Formula  Symmetry  Case  Functional  Remark  Result
rhodium aluminide  Pm-3m, cubic  H bound to the Rh vacancy, H next to 1 Rh and 4 Al  DFT-r2SCAN  -  partial charge on hydrogen from Bader analysis -0.49 e; V_Bader(H) 5.7 Å3
TiAl3  I4/mmm  H trapped at a vacancy of Ti, H next to 1 Ti and 3 Al  DFT-r2SCAN  -  partial charge on hydrogen from Bader analysis -1.11 e; V_Bader(H) 8.7 Å3
hydrogen interstitial defect in amorphous In-Ga-Zn oxide of metal composition In:Ga:Zn = 1:3:6  -  charge 0, with H bonded to Zn at 1.71 Å, Zn at 1.72 Å, and 2.43 Å from the nearest O  DFT-r2SCAN  a learned potential made the glass  net atomic charge of H from Bader analysis -0.20 e
interstitial H in amorphous InGaZnO4 (cooled at 270 K/ps)  -  charge 0, with H bonded to Zn at 1.74 Å, In at 2.06 Å, and 2.33 Å from the nearest O  DFT-r2SCAN  a learned potential made the glass  net atomic charge of H from Bader analysis -0.22 e
added hydrogen atom in amorphous Ta50N32O18  -  in one cell, at the most stable site, with nearby atoms Ta 1.94, Ta 1.97, O 2.28 Å away  DFT-r2SCAN  a learned potential made the glass  AIM charge of H -0.47 e; approximate partial molar volume of hydrogen (per atom) -1.3 Å3; Δr_max over all host atoms (found for Ta) 0.12 Å
titanium  P63/mmc, hexagonal  H–vacancy complex, H next to 5 Ti  DFT-r2SCAN  -  partial charge on hydrogen from Bader analysis -0.75 e; V_Bader(H) 6.8 Å3
tantalum mononitride  P-6m2, hexagonal  H bound to the Ta vacancy, H next to 2 Ta and 4 N  DFT-r2SCAN  -  partial charge on hydrogen from Bader analysis -0.37 e; V_Bader(H) 4.6 Å3
hydrogen interstitial defect in a-Ga-Zn-O, Ga/Zn = 1/5  -  charge 0, with H bonded to Zn at 1.73 Å, Zn at 1.80 Å, and 2.47 Å from the nearest O  DFT-r2SCAN  a learned potential made the glass  net atomic charge of H from Bader analysis -0.24 e
VSi2  P6222  H trapped at a vacancy of V, H next to 1 V and 2 Si  DFT-r2SCAN  -  partial charge on hydrogen from Bader analysis -0.56 e; V_Bader(H) 4.9 Å3
an extra H atom in amorphous Ti35Si22N43  -  in one cell, at the highest saddle of the easiest endless path, with nearby atoms Si 1.89, Ti 2.20, Ti 2.37, Ti 2.49, Ti 2.78 Å away  DFT-r2SCAN  a learned potential made the glass  AIM charge of H -0.48 e; approximate partial molar volume of hydrogen (per atom) 1.6 Å3; change in the cell's magnetic moment on adding H 0.49 μB; Δr_max over all host atoms (found for Si) 0.49 Å
one H sitting in an O vacancy of amorphous In-Ga oxide having In:Ga = 1:2  -  charge 0, with H bonded to Ga at 1.58 Å, and 2.69 Å from the nearest O  DFT-r2SCAN  a learned potential made the glass  net atomic charge of H from Bader analysis -0.41 e
one H sitting in an O vacancy of amorphous In-Ga oxide having In:Ga = 1:1  -  charge 0, with H bonded to In at 1.77 Å, In at 1.91 Å, and 2.34 Å from the nearest O  DFT-r2SCAN  a learned potential made the glass  net atomic charge of H from Bader analysis -0.43 e
Cu  Fm-3m  interstitial H at the extrinsic stacking fault on (111)  DFT-r2SCAN  -  Q_Bader(H), lowest-energy fault site -0.28 e; nearest-neighbor distance of H at the most stable fault site 1.824 Å; Bader charge of H far from the fault -0.28 e; nearest-neighbor distance of H far from the fault 1.827 Å; defect relaxation volume away from the fault, in the bulk-like region 2.8 Å3
hydrogen-occupied oxygen vacancy (one H) in a-In-Sn-Zn-O, metal atomic ratio In:Sn:Zn = 3:1:2  -  charge 0, with H bonded to Zn at 1.61 Å, In at 2.04 Å, and 2.47 Å from the nearest O  DFT-r2SCAN  a learned potential made the glass  net atomic charge of H from Bader analysis -0.41 e
hydrogen-occupied oxygen vacancy (one H) in a-In-Ga-Zn-O, metal atomic ratio In:Ga:Zn = 2:1:2  -  charge 0, with H bonded to In at 1.79 Å, In at 1.98 Å, and 2.47 Å from the nearest O  DFT-r2SCAN  a learned potential made the glass  net atomic charge of H from Bader analysis -0.41 e
AuAl2  Fm-3m  H trapped at a vacancy of Au, H next to 4 Al  DFT-r2SCAN  -  partial charge on hydrogen from Bader analysis -0.95 e; V_Bader(H) 9.8 Å3
aluminium  Fm-3m, cubic  (111) cleavage through a layer of interstitial H, 7.26 H per nm² or 1 per 2 primitive cells of the plane, neutral cell, cut between atomic planes 2.30 Å apart, with H in the crystal before cleaving  DFT-r2SCAN  -  partial charge on hydrogen from Bader analysis -1.22 e; shortest hydrogen-aluminum distance 1.838 Å; length increase ΔL perpendicular to the sheet 0.19 Å
hydrogen interstitial defect in amorphous In-Ga-Zn oxide of metal composition In:Ga:Zn = 2:1:3  -  charge 0, with H bonded to Zn at 1.69 Å, Zn at 1.70 Å, and 2.51 Å from the nearest O  DFT-r2SCAN  a learned potential made the glass  net atomic charge of H from Bader analysis -0.32 e
added hydrogen atom in amorphous W2N  -  in one cell, at the highest saddle of the easiest endless path, with nearby atoms W 1.77, W 1.83, W 1.86 Å away  DFT-r2SCAN  a learned potential made the glass  AIM charge of H -0.50 e; approximate partial molar volume of hydrogen (per atom) 2.1 Å3; Δr_max over all host atoms (found for W) 0.54 Å
added hydrogen atom in amorphous WSi2  -  in one cell, at the most stable site, with nearby atoms W 1.78, Si 1.79, Si 2.55 Å away  DFT-r2SCAN  a learned potential made the glass  AIM charge of H -0.49 e; approximate partial molar volume of hydrogen (per atom) 1.8 Å3; Δr_max over all host atoms (found for Si) 1.11 Å
metallic rhodium  Fm-3m, cubic  hydrogen diffusing interstitially, at the highest saddle for diffusion in three dimensions, H next to 3 Rh  DFT-r2SCAN  -  partial charge on hydrogen from Bader analysis -0.13 e; V_Bader(H) 2.4 Å3
one H sitting in an O vacancy of amorphous Ga-Zn oxide having Ga:Zn = 5:1  -  charge 0, with H bonded to Ga at 1.62 Å, Ga at 1.95 Å, and 2.70 Å from the nearest O  DFT-r2SCAN  a learned potential made the glass  net atomic charge of H from Bader analysis -0.40 e
hydrogen interstitial defect in a-In-Zn-O, In/Zn = 2/1  -  charge 0, with H bonded to Zn at 1.75 Å, In at 2.12 Å, and 2.40 Å from the nearest O  DFT-r2SCAN  a learned potential made the glass  net atomic charge of H from Bader analysis -0.19 e
added hydrogen atom in amorphous Ti60Ni40  -  in one cell, at the highest saddle of the easiest endless path, with nearby atoms Ni 1.63, Ni 1.65, Ti 1.93, Ti 2.22, Ti 2.32 Å away  DFT-r2SCAN  a learned potential made the glass  AIM charge of H -0.51 e; approximate partial molar volume of hydrogen (per atom) 3.4 Å3; change in the cell's magnetic moment on adding H 0.34 μB; Δr_max over all host atoms (found for Ti) 0.16 Å